Q: What does PBE give for the (0001) surface of AuAg3 (space group P63/mmc) (7.2 Å film)?
A: The theoretical electronic band gap is 0.00 eV.

Q: What does PBEsol give for a substitutional Al impurity at the Si site (Al(Si)) (next to 2 Hf, 6 Si and 4 Ti) in HfTi₃Si₈ (space group C2) (1 in 24)?
A: The a-axis lattice constant is 3.562 Å, the b lattice parameter is 13.59 Å, the length of lattice vector c is 7.184 Å, the average of the 12 shortest interatomic distances from the doping site is 2.771 Å and the change in cell volume per atom is 0.329 %.

Task: estimate the r2SCAN+rVV10 result for the (0001) surface of CaMg2Sb2 (space group P-3m1) (22.4 Å film).
Answer: electron affinity 2.64 eV

Q: What does LDA give for a neutral As antisite on the Ga site (As(Ga)) (site 2 of 6) in Ga₆P₅As (space group P3m1) (36-atom cell, from the pure elements) (remark: doubtful: it includes the strain energy of another functional's geometry)?
A: The formation enthalpy is 2.28 eV.

Task: estimate the PBEsol result for Ag₂Se (space group Cmcm).
Answer: theoretical electronic band gap 0.40 eV
Measurements on Ag2Se (P212121) find a band gap of 0.07 eV (approximate).

Task: estimate the PBEsol result for C15 TiCo₂ (space group Fd3̄m).
Answer: a-axis lattice constant 6.553 Å
Experiment gives it a = 6.716 Å (TiCo2(c), cubic).

Task: estimate the MACE-MPA-0+D3(BJ) (machine-learned potential) result for MnReS₄ (space group P1̄).
Answer: volume 17.5 Å³/atom

Q: What does PBEsol give for the PtNiSi₂(100) surface (space group Pmn2₁) (10.5 Å film)?
A: The average nearest-neighbor distance is 2.309 Å, the geometric slab thickness excluding atomic radii is 8.745 Å and the shortest interatomic distance d_min is 2.214 Å.

Q: What does PBEsol give for ScAl₂GaO₆ (space group Cm)?
A: The average distance from Ga to its 4 nearest neighbors is 1.958 Å and the average distance from Al to its 4 nearest neighbors is 1.883 Å.

Q: What does PBEsol give for a neutral missing P atom (v(P)) in MnP₂O₆ (space group P3̄1m) (27-atom cell)?
A: The net spin magnetization integrated over the cell is 10 μ_B and the largest on-site spin moment is 2.954 μ_B.

Q: What does PBE give for the (010) surface of WPtNi (space group Imm2) (3.8 Å film)?
A: The DOS near E_F (about ±0.2 eV) is 1.386 states/eV per atom.

Task: estimate the optB86b-vdW result for GaAlPSb (space group P2221).
Answer: effective mass of electrons 0.09 m0

Q: What does PBE+D3 give for a two-dimensional structure of CdBiO₂Cl (space group P2₁/m) (1 layer)?
A: The VBM depth below vacuum is 6.86 eV.

Q: What does PW91 give for the 4H-Ag(0001) surface (space group P6₃/mmc) (11.8 Å film)?
A: The DOS near E_F (about ±0.2 eV) is 0.277 states/eV per atom.

Task: estimate the rev-vdW-DF2 result for a substitutional Sc impurity at the Mo site (Sc(Mo)) in WMoTe₄ (space group P6̄m2) (1 in 4) (remark: doubtful).
Answer: substitution energy -0.47 eV

Task: estimate the HSE06 result for a substitutional S impurity at the P site (S(P)) (next to 4 Ga) in InGa₂P₂As (space group P3m1) (1 in 8).
Answer: theoretical widest gap in the density of states around E_F 1.041 eV and theoretical HOMO-LUMO gap 0.000 eV